Simulation summary

| compound | space group | theory | ΔEf [eV per atom] |
|---|---|---|---|
| monoclinic Li₅Al₃V₂O₁₀ | C2/m, #12 | r2SCAN+U | -2.8 |
| tetragonal Cs₃MnF₇ | P4/mbm, #127 | r2SCAN+U | -2.9 |
| monoclinic RbCoS₂ | C2/c, #15 | r2SCAN meta-GGA | -0.8 |
| CsIBr | I4/mmm | r2SCAN meta-GGA | -1.4 |
| Cr2ReSi6 | I4/mmm | r2SCAN meta-GGA | -0.2 |
| AlCl2F | Cmc21 | optB86b-vdW | -2.3 |
| monoclinic LuYCl₆ | C2, #5 | r2SCAN0 | -2.7 |
| orthorhombic NaCuVS₃ | Pnma, #62 | r2SCAN meta-GGA | -1.0 |